* orthorhombic potassium platinocyanide (Pccn, No. 56): r²SCAN+rVV10 density 3.04 g/cm³, energy above competing phases 42 meV/atom, cohesive energy 5.53 eV/atom
* Hf3Sn (I4/mmm): r2SCAN density 12.48 g/cm³, energy above competing phases 14 meV/atom, cohesive energy 5.86 eV/atom, states at Fermi level 0.56 per eV per atom
* tetragonal Zr2MoN2 (zirconium molybdenum nitride) (P4/nmm, No. 129): r2SCAN density 7.88 g/cm³, cohesive energy 6.88 eV/atom, states at Fermi level 0.216 per eV per atom
* orthorhombic BaCaAg2 intermetallic (Pmma, No. 51): r2SCAN density 5.15 g/cm³, energy above competing phases 25 meV/atom, cohesive energy 2.73 eV/atom, states at Fermi level 0.74 per eV per atom
* CuNb10N12 (P-31m): r2SCAN density 7.76 g/cm³, cohesive energy 6.60 eV/atom, states at Fermi level 0.412 per eV per atom
* orthorhombic TaW5 intermetallic (Cmmm, No. 65): r2SCAN density 18.81 g/cm³, energy above competing phases -6 meV/atom, cohesive energy 8.04 eV/atom, states at Fermi level 0.34 per eV per atom
* rhombohedral Bi3Sb (bismuth antimonide) (R-3m, No. 166): r²SCAN+rVV10 density 8.99 g/cm³, energy above competing phases 8 meV/atom, cohesive energy 2.61 eV/atom, states at Fermi level 0.08 per eV per atom
* CaSnSe2 (I41/amd): r2SCAN density 4.88 g/cm³, cohesive energy 3.95 eV/atom